| crystal | symmetry | functional | cell volume per atom [Å^3/atom] |
|---|---|---|---|
| IrTl₂KBr₈ | P2/m | r²SCAN+rVV10 | 31.2 |